Simulation summary

Crystal  Space group  System  Theory  Remark  Phonon frequency (below which 50% of the heat is carried) [THz]  Phonon mean free path (below which 50% of the heat is carried) [nm]
zinc blende silicon carbide  -  C-site Fe (Fe_C), neutral, off-site Fe, vacancy–interstitial-like, defect concentration 1×10²⁰ cm⁻³, 300 K, RTA  PBEsol (partly with r2SCAN force constants) + T-matrix and Boltzmann transport  the same calculation in r2SCAN missed its lab check; may not be converged in the phonon mesh; from a small supercell, whose images affect the defect strongly; rough, as a distortion around the defect is nearly unstable  3.8  330
zinc-blende AlAs  F-43m  B on As's site, charge -2, no free-carrier scattering, 1e20 defects/cm³, 300 K, relaxation-time approximation  r2SCAN + T-matrix and Boltzmann transport  this method missed its lab check on dopants that give free carriers; the defect's scattering is probably a little low  1.9  370
ZnInGaO4 (indium gallium zinc oxide)  R3m  In-site Hf (Hf_In), ordered structure, +1 charge state, defect concentration 1×10²⁰ cm⁻³, 300 K, RTA, electron-phonon scattering neglected  r2SCAN + T-matrix and Boltzmann transport  this method missed its lab check on dopants that give free carriers; the defect's scattering is probably a little low; the real, disordered material conducts heat much less well  1.7  160
zinc blende aluminum phosphide  F-43m  Al-site Mg (Mg_Al), defect charge -1, conc. 1E20 cm-3, temp. 300 K, relaxation-time approx., w/o free-carrier scattering  r2SCAN + T-matrix and Boltzmann transport  this method missed its lab check on dopants that give free carriers; the defect's scattering is probably a little low  2.7  270
zinc-blende GaP  F-43m  C on Ga's site, charge +1, no free-carrier scattering, 1e20 defects/cm³, 300 K, relaxation-time approximation  r2SCAN + T-matrix and Boltzmann transport  this method missed its lab check on dopants that give free carriers; the defect's scattering is probably a little low  1.8  650
zinc blende indium arsenide  -  In-site C (C_In), defect charge +1, conc. 1E20 cm-3, temp. 300 K, relaxation-time approx., w/o free-carrier scattering  PBEsol (partly with r2SCAN force constants) + T-matrix and Boltzmann transport  the same calculation in r2SCAN missed its lab check on dopants that give free carriers; the defect's scattering is probably a little low; from a small supercell, whose images affect the defect strongly; the host's gap nearly or wholly closes in this functional  0.83  400
BN (boron nitride)  F-43m  B-site C (C_B), charge state q = 0, spin S = 1/2, defect density 1×10²⁰ cm⁻³, relaxation time approximation at 300 K  PBEsol (partly with r2SCAN force constants) + T-matrix and Boltzmann transport  the same calculation in r2SCAN missed its lab check; leaves out scattering by the defect's spin or reorientation  8.6  360
2H-aluminum nitride  -  Al-site As (As_Al), q = -2, As relaxed off-site, no electron–phonon scattering, defect density 1e20 cm⁻³, T = 300 K, relaxation time approximation  r2SCAN + T-matrix and Boltzmann transport  this method missed its lab check on dopants that give free carriers; the defect's scattering is probably a little low  3.7  62
cubic BAs  F-43m  Ru on B's site, charge +1, no free-carrier scattering, 1e20 defects/cm³, 300 K, relaxation-time approximation  PBEsol (partly with r2SCAN force constants) + T-matrix and Boltzmann transport  the same calculation in r2SCAN missed its lab check on dopants that give free carriers; from a small supercell, whose images affect the defect strongly  4.3  210
α-alumina  R-3c  Al-site Ta (Ta_Al), defect charge +2, conc. 1E20 cm-3, temp. 300 K, relaxation-time approx., w/o free-carrier scattering  HSE06 (partly with r2SCAN force constants) + T-matrix and Boltzmann transport  the same calculation in r2SCAN missed its lab check on dopants that give free carriers; the defect's scattering is probably a little low; may not be converged in the phonon mesh  5.3  28
beta-gallium oxide  -  Ga-site Nb (Nb_Ga), Ga(oct) site, q = +2, N_def = 1×10²⁶ m⁻³, 300 K, relaxation-time approx., no scattering by free electrons or holes  HSE06 (partly with r2SCAN force constants) + T-matrix and Boltzmann transport  the same calculation in r2SCAN missed its lab check on dopants that give free carriers; the defect's scattering is probably a little low  2.1  77
rock salt magnesium oxide  -  interstitial Li atom (Li_i), defect charge +1, conc. 1E20 cm-3, temp. 300 K, relaxation-time approx., w/o free-carrier scattering  PBEsol (partly with r2SCAN force constants) + T-matrix and Boltzmann transport  the same calculation in r2SCAN missed its lab check on dopants that give free carriers; the defect's scattering is probably a little low  5.5  34
cubic diamond (carbon)  -  interstitial Cl atom (Cl_i), defect charge +1, conc. 1E20 cm-3, temp. 300 K, relaxation-time approx., w/o free-carrier scattering  HSE06 (partly with r2SCAN force constants) + T-matrix and Boltzmann transport  the same calculation in r2SCAN missed its lab check on dopants that give free carriers; from a small supercell, whose images affect the defect strongly  4.4  2300
wurtzite gallium nitride  P63mc  Ga-site Sc (Sc_Ga), neutral defects, 1 × 10²⁰ cm⁻³, 300 K, RTA  HSE06 (partly with r2SCAN force constants) + T-matrix and Boltzmann transport  the same calculation in r2SCAN missed its lab check; from a small supercell, whose images affect the defect strongly  2.8  420
zinc blende boron phosphide  -  B-site La (La_B), RTA at T = 300 K, 1×10²⁰ cm⁻³ neutral defects, La displaced from the lattice site after relaxation  r2SCAN + T-matrix and Boltzmann transport  this method missed its lab check; rough, as an atom is too loosely held to be harmonic  6.3  60
β-Si3N4  P63/m  Er on Si's site, charge -1, no free-carrier scattering, 1e20 defects/cm³, 300 K, relaxation-time approximation  PBEsol (partly with r2SCAN force constants) + T-matrix and Boltzmann transport  the same calculation in r2SCAN missed its lab check on dopants that give free carriers; the defect's scattering is probably a little low; this method makes the pure crystal's conductivity far too high  5.8  27
diamond cubic silicon  Fd-3m  interstitial N atom (N_i), defect charge +1, conc. 1E20 cm-3, temp. 300 K, relaxation-time approx., w/o free-carrier scattering  PBEsol (partly with r2SCAN force constants) + T-matrix and Boltzmann transport  the same calculation in r2SCAN missed its lab check on dopants that give free carriers; from a small supercell, whose images affect the defect strongly; rough, as an atom is too loosely held to be harmonic  1.5  380
wurtzite zinc oxide  -  interstitial H atom (H_i), defect charge +1, conc. 1E20 cm-3, temp. 300 K, relaxation-time approx., w/o free-carrier scattering  HSE06 (partly with r2SCAN force constants) + T-matrix and Boltzmann transport  the same calculation in r2SCAN missed its lab check on dopants that give free carriers; the defect's scattering is probably a little low; rough, as an atom is too loosely held to be harmonic  2.3  83
zinc blende indium phosphide  F-43m  interstitial Si atom (Si_i), defect charge +2, conc. 1E20 cm-3, temp. 300 K, relaxation-time approx., w/o free-carrier scattering  PBEsol (partly with r2SCAN force constants) + T-matrix and Boltzmann transport  the same calculation in r2SCAN missed its lab check on dopants that give free carriers; the defect's scattering is probably a little low  1.0  630
rutile germanium dioxide  -  Ge-site Ga (Ga_Ge), defect charge -1, conc. 1E20 cm-3, temp. 300 K, relaxation-time approx., w/o free-carrier scattering  r2SCAN + T-matrix and Boltzmann transport  this method missed its lab check on dopants that give free carriers; the defect's scattering is probably a little low  4.0  73
monoclinic hafnium oxide  -  Hf-site Be (Be_Hf), RTA at 300 K, 1×10²⁰ cm⁻³ defects in the -2 charge state, Be displaced on relaxation into an interstitial–vacancy-like pair, without phonon–carrier scattering  HSE06 (partly with r2SCAN force constants) + T-matrix and Boltzmann transport  the same calculation in r2SCAN missed its lab check on dopants that give free carriers; the defect's scattering is probably a little low; the host's anharmonic force constants fit less well than usual  2.1  30
cassiterite (tin dioxide)  -  V_O, neutral defects, 1 × 10²⁰ cm⁻³, 300 K, RTA  HSE06 (partly with r2SCAN force constants) + T-matrix and Boltzmann transport  the same calculation in r2SCAN missed its lab check; a lower structure may have been missed; this charge state may not be the stable one  3.2  31
cubic indium oxide  -  In-site Zr (Zr_In), 1 × 10²⁰ cm⁻³ defects in the +1 charge state on C2 indium sites, relaxation time approximation at 300 K, excluding phonon scattering by free carriers  HSE06 (partly with r2SCAN force constants) + T-matrix and Boltzmann transport  the same calculation in r2SCAN missed its lab check on dopants that give free carriers; the defect's scattering is probably a little low  1.6  130
AlSb (aluminum antimonide)  F-43m  Sb-site H (H_Sb), RTA at 300 K, 1×10²⁰ cm⁻³ defects in the -2 charge state, H displaced on relaxation into an interstitial–vacancy-like pair, without phonon–carrier scattering  r2SCAN + T-matrix and Boltzmann transport  this method missed its lab check on dopants that give free carriers; the defect's scattering is probably a little low; rough, as an atom is too loosely held to be harmonic  1.9  19